Simulation summary

Crystal, Space group, Case, Theory, Remark, Result
Pt3 Zn2, "R-3m, No. 166", -, DFT-PBEsol, -, lowest zone-center optical phonon frequency (negative if imaginary) 48.24 cm^-1
LiNbO3-type ZnPbO3, -, "point defect Vac_Zn⁰, 40-atom cell", DFT-r2SCAN, -, theoretical energy of the lowest unoccupied state relative to the highest occupied state 0.000 eV
Ir1 Pd1 Ta10, "P-1, No. 2", -, DFT-HSE06, -, B0 227 GPa
WCu4Al3, P4/mmm, -, PET-OMat-S (machine-learned potential), doubtful: it relaxed to a cell whose proportions differ from the given one's by over 8%, B0 138 GPa
Ge1 In1 Pt5, "P4/mmm, No. 123", "point defect Cu_Pt (12-fold site), 1 in 20", r2SCAN+SOC, -, density of states N(E) averaged over approximately EF ± 0.4 eV 0.365 states/eV per atom
Pb8 Sc5 Zr3, "Cm, No. 8", -, PET-OMAD-S (machine-learned potential), -, G_Hill 22.54 GPa; VRH Young's modulus 61.29 GPa; highest Gamma-point phonon wavenumber of the calculated cell 201.5 cm^-1; Poisson's ratio νH in the Hill approximation 0.359; longitudinal wave velocity of the polycrystalline aggregate 3.338 km/s; polycrystalline transverse sound velocity 1.564 km/s
Ge5 Si7, "P-4m2, No. 115", "point defect Vac_Si⁰ (site 3 of 4), 48-atom cell", DFT-HSE06, -, theoretical energy of the lowest unoccupied state relative to the highest occupied state 0.000 eV
Ca5 Ga2 N4, "Cmce, No. 64", -, DFT-PBEsol, -, theoretical Eg 0.00 eV
NaGaO2 (sodium gallate), "I-42d, No. 122", "(110) facet, 7.3 Å film", DFT-r2SCAN, -, EA 3.00 eV
HfZr3Ta2N6, Cm, -, DFT-r2SCAN, -, unit-cell parameter a 12.24 Å; unit-cell parameter b 3.094 Å; c-axis length 7.698 Å
V3GeO8, Immm, -, DFT-r2SCAN, doubtful: the cell and its end members may not have kept one structure, ΔH_mix relative to GeO2 (P42/mnm) and VO2 (P42/mnm) 13.36 meV atom⁻¹
Co1 Ge1 La1 N1, "P4/nmm, No. 129", -, DFT-r2SCAN, -, unit-cell parameter a 3.857 Å; c-axis length 8.530 Å
ordered Hg0.6Zn0.4Te, "I-4m2, No. 119", "(100) facet, 8.9 Å film", DFT-HSE06, -, "theoretical direct gap Eg,dir 1.565 eV"
InGaF6, P-31c, "neutral H interstitial, 48-atom cell", r2SCAN+D3(BJ)-ATM, -, theoretical maximum bandgap in the neighbourhood of the Fermi energy 5.226 eV; theoretical energy of the lowest unoccupied state relative to the highest occupied state 0.000 eV
ordered Ga1.5Al0.5NSb, "P1, No. 1", "point defect Vac_Ga⁰ (site 1 of 6), 32-atom cell", SCAN+rVV10, -, density of states N(E) averaged over approximately EF ± 0.4 eV 0.193 states/eV per atom
Au3 Cu2 Pd3, "Immm, No. 71", "(100) facet, 3.9 Å film", DFT-PBEsol, -, workfunction 5.16 eV
F6 In1 Mo1 Zn1, "P312, No. 149", "(11-20) facet, 5.5 Å film", DFT-r2SCAN, -, surface energy per unit area 0.52 J m⁻²
Ca2 Cu2 Ga1, "Immm, No. 71", "(100) facet, 6.3 Å film", r2SCAN+D3(BJ)-ATM, -, workfunction 2.94 eV
SrCaGe, P4/nmm, -, HISS, -, "theoretical direct gap Eg,dir 1.349 eV"
Ir5 Ru4, "I4/mmm, No. 139", "point defect Vac_Ru⁰, 27-atom cell, Ru-rich", DFT-PBEsol, doubtful, formation energy 2.81 eV
Al1 Ta1 Ti1, -, "(10-10) slab, about 8 Å thick, with In for the outermost Al", DFT-PBEsol, -, density of states N(E) averaged over approximately EF ± 0.2 eV 0.894 states/eV per atom
Hf1 Ta5 W6, "C2/m, No. 12", -, DFT-HSE06, -, density of states N(E) averaged over approximately EF ± 0.4 eV 0.743 states/eV per atom
Ti3TaW4, Cmm2, "(100) surface, 6.3 Å film", DFT-HSE06, -, workfunction 3.83 eV
Cr1 Fe10 Pd4 V1, "Cmmm, No. 65", -, DFT-r2SCAN, doubtful: it includes the strain energy of another functional's geometry, ΔH_mix relative to CrFe5Pd2 (I4/mmm) and VFe5Pd2 (I4/mmm) -5.489 meV atom⁻¹
Sr4SiGeO8, Pc, -, DFT-HSE06, -, theoretical Eg 5.79 eV
MnGaSn, I4/mmm, "(001) surface, 12.2 Å film", DFT (LDA), -, magnetic moment per atom 0.66 μB/atom
MgAc2O4, I4/mmm, -, DFT-PBEsol, -, "theoretical direct gap Eg,dir 2.569 eV"
Bi2 Li4 Sr1, "R-3m, No. 166", "(10-10) facet, 4.1 Å film", DFT-PBEsol, -, theoretical Eg 0.00 eV
NaCl-type tin selenide, -, -, HISS, -, theoretical energy of the lowest unoccupied state relative to the highest occupied state 0.113 eV
MgAsSe3, R-3, -, r2SCAN+D3(BJ), -, formation enthalpy -0.62 eV/atom
Fe1 Ti2 V3, "R-3m, No. 166", -, HSE12, -, B0 202 GPa
In2Al3Ga3Te4S4, Cm, -, r2SCAN+D3(BJ), -, formation enthalpy -0.58 eV/atom